Calculated properties

At the r²SCAN+U level, cubic NaAlCr4O8 (F-43m) shows a shear modulus of elasticity of 69 GPa and an E of 183 GPa.
At the r²SCAN+U level, rhombohedral Be2Fe2GeSiO8 (R3) shows a shear modulus of elasticity of 49 GPa and an E of 132 GPa.
According to r²SCAN+rVV10, hexagonal MoB2S4 (P-6m2) has a shear modulus of elasticity of 45 GPa and an E of 108 GPa.
According to r2SCAN, LiBe2BO4 (I-42m) has a shear modulus of elasticity of 138 GPa and an E of 339 GPa.
According to r2SCAN, orthorhombic La4O4Se2S (Amm2) has a shear modulus of elasticity of 36 GPa and an E of 95 GPa.
At the r2SCAN level, La4Ti2W7O27 (Cmmm) shows a shear modulus of elasticity of 104 GPa and an E of 271 GPa.
At the r²SCAN+U level, Li2MnF4 (Pmmn) shows a shear modulus of elasticity of 14 GPa and an E of 37 GPa.
At the r2SCAN level, tetragonal Ta2Ru4CuGe (P4/mmm) shows a shear modulus of elasticity of 112 GPa and an E of 294 GPa.
According to r2SCAN, GdScWO6 (Pna21) has a shear modulus of elasticity of 82 GPa and an E of 210 GPa.
At the r2SCAN level, rhombohedral BaEuF4 (R-3m) shows a shear modulus of elasticity of 28 GPa and an E of 74 GPa.
At the r²SCAN+rVV10 level, monoclinic Cd5P2I4 (Cm) shows a shear modulus of elasticity of 10 GPa and an E of 27 GPa.
At the r2SCAN level, orthorhombic NbCoGe (Pnma) shows a shear modulus of elasticity of 107 GPa and an E of 270 GPa.